First-principles data

Formula, Case, Functional, Remark, Isotropic part of the ¹³⁹La hyperfine tensor [MHz], b(¹³⁹La) (A∥ = a_iso + 2b) [MHz]
A-type La2O3, "N_O–Si_La pair, charge -1, spin 1/2, on the O site with 4 La at a mean 2.39 Å, about C1 symmetry, nucleus: La with 7 O at 2.33 to 2.85 Å, 3.76 Å from the atom with the most spin", PBEsol on HSE06 geometries, this charge is never the stable one; the cell is far too small for this state; the isotropic part lacks core polarization, 58.8, 6.27